Simulation summary

At the dielectric-dependent PBE0 level, a-Zr0.9Dy0.1O1.95/4H-SiC (remark: a learned potential made the glass; 4f levels left out) shows a calculated insulator band gap of 5.498 eV.
According to r²SCAN, HfSi2 on InAlP2 (001) has an interfacial energy of -0.37 J m⁻².
According to r2SCAN+rVV10, CdTe (110) [F-43m]/LiO (10-12) [P6_3/mmc] has a work of separation (WoS) of 0.70 J m⁻², a shortest interatomic distance across the interface of 2.27 Å and an interface dipole Δ of 0.59 eV.
At the r2SCAN+rVV10 level, BaTiF6 (11-20) [R-3m]/AlAs (110) [F-43m] shows a work of separation (WoS) of 0.41 J m⁻², a shortest interatomic distance across the interface of 1.71 Å and an interface dipole Δ of -0.96 eV.
At the r2SCAN with HSE06 band edges level, a-ZrO2 with a largely disordered PbTi metal gate (remark: a learned potential made the glass; doubtful) shows a p-type SBH of 4.096 eV.
At the r2SCAN+rVV10 with HSE06 band edges level, P6/mmm ThNi2(10-11) on Pmn21 Cu2CdSiSe4(010) (remark: this method failed a lab check: a barrier's change between two metals on one substrate) shows an n-type SBH of 0.39 eV and a p-type SBH of 1.18 eV.
According to r2SCAN+rVV10, Rh (111) on a MgWO4 (010) (wolframite structure) substrate (remark: this method failed a lab check: a work of adhesion's change between two substrates) has an interfacial cleavage energy of 1.01 J m⁻², an adhesion work (no more than twice the surface energy of the metal) of 1.01 J m⁻² and a contact angle (CA) of 128 degrees.
At the r2SCAN+rVV10 level, ZrS3 (001) [P2_1/m]/C (110) [Fd-3m] shows a shortest interatomic distance across the interface of 1.84 Å.